Computed values

| Formula | Case | Method | Remark | E_def(surface) [eV] | E(adsorbate in adsorbed geometry) − E(relaxed free adsorbate) [eV] | Interaction energy between the deformed adsorbate and the deformed surface [eV] | E_c^nl contribution to E_ads [eV] |
|---|---|---|---|---|---|---|---|
| Zr(OiPr)4 adsorbed on α-cristobalite SiO2(101) with 4.9 single silanols per nm² | coverage 0.61 per nm², intact | r2SCAN+rVV10 | at best metastable, as a reacted form is lower in r2SCAN+rVV10 | 0.24 | 0.43 | -2.33 | -0.76 |